First-principles data

Within r²SCAN+rVV10, the reaction O-SiMe3* + Ti(OiPr)4 → O-Ti(OiPr)3* + SiMe3(OiPr) (inhibitor's displacement; following O-H* + SiMe3(NMe2) → O-SiMe3* + HNMe2; the grafted Si is bonded to one O of the surface) on α-cristobalite SiO2(101) with 4.9 single silanols per nm² (1.63 nm² cell) is found to have a difference in zero-point energy between the transition state and the adsorbed state of -0.04 eV, a ΔZPE of the transition state relative to the separated reactants of -0.05 eV, a zero-point energy correction to the adsorption energy before reaction of -0.01 eV and a ZPE correction to the reaction energy, separated reactants → separated products of 0.00 eV.